First-principles data

Task: estimate the r2SCAN+rVV10 result for a BeO(11-20)/cubic GaN(110) stack.
Answer: work of separation (WoS) 0.69 J/m^2, shortest interatomic distance across the interface 1.64 angstrom and interface dipole (ID) 0.30 eV

Task: estimate the r2SCAN+rVV10 result for an AlInP2(112) [zincblende (110)]/Ag5SbS4(010) stack.
Answer: work of separation (WoS) 0.85 J/m^2, shortest interatomic distance across the interface 2.30 angstrom and interface dipole (ID) -0.52 eV

Task: estimate the r2SCAN+rVV10 result for Im-3m Na(100) on P4/nmm AcOCl(001) (remark: this method failed a lab check: work of separation).
Answer: work of separation (WoS) 0.25 J/m^2

Task: estimate the r2SCAN+rVV10 result for bilayer ZrTiSe4 (remark: this method failed a lab check: work of separation).
Answer: reversible work of separation per unit interface area 0.312 J/m^2

Q: What does r2SCAN+rVV10 give for a Mo2B(101)/MgI2(0001) stack (remark: this method failed a lab check: work of separation)?
A: The work of separation (WoS) is 0.62 J/m^2.

Task: estimate the r2SCAN+rVV10 result for a LiH(100)/Al5C3N(0001) stack.
Answer: work of separation (WoS) 0.80 J/m^2, shortest interatomic distance across the interface 2.00 angstrom and interface dipole (ID) -0.80 eV

Q: What does r2SCAN+rVV10 give for a TiW(111) [bcc (111)]/Sm2O2Te(103) stack (remark: this method failed a lab check: work of separation)?
A: The work of separation (WoS) is 1.83 J/m^2.

Q: What does r2SCAN+rVV10 give for a TiC(100)/La2O2Te(103) stack (remark: this method failed a lab check: work of separation)?
A: The work of separation (WoS) is 0.92 J/m^2.

Task: estimate the r2SCAN+rVV10 result for a VB(111)/RbDyO2(10-14) stack (remark: this method failed a lab check: work of separation).
Answer: work of separation (WoS) 1.37 J/m^2

Task: estimate the r2SCAN+rVV10 result for F-43m ZnTe(110) on P63/mmc Al5C3N(0001).
Answer: work of separation (WoS) 0.26 J/m^2, shortest interatomic distance across the interface 2.16 angstrom and interface dipole (ID) 0.66 eV

Q: What does r2SCAN+rVV10 give for a NiAs(10-10)/V8N(100) stack?
A: The work of separation (WoS) is 3.95 J/m^2, the shortest interatomic distance across the interface is 2.41 angstrom and the work function of NiAs minus that of V8N is 0.21 eV.

Task: estimate the r2SCAN+rVV10 result for a ScAl3N4(010) [wurtzite (11-20)]/AgCoO2(0001) stack.
Answer: work of separation (WoS) 2.11 J/m^2, shortest interatomic distance across the interface 2.06 angstrom and interface dipole (ID) -0.77 eV

Q: What does r2SCAN+rVV10 give for a WSe2(0001)/Cu2ZnSiTe4(110) stack?
A: The work of separation (WoS) is 0.22 J/m^2, the shortest interatomic distance across the interface is 2.48 angstrom and the interface dipole (ID) is -0.57 eV.

Q: What does r2SCAN+rVV10 give for a TiRu(100)/YScO3(100) stack (remark: this method failed a lab check: work of separation)?
A: The work of separation (WoS) is 2.57 J/m^2.

Task: estimate the r2SCAN+rVV10 result for an YB6(110)/CdSiAs2(101) stack (remark: this method failed a lab check: work of separation).
Answer: work of separation (WoS) 1.07 J/m^2

Task: estimate the r2SCAN+rVV10 result for Pm-3m LaZn(110) on I-42d CaGeN2(110) (remark: this method failed a lab check: work of separation).
Answer: work of separation (WoS) 2.11 J/m^2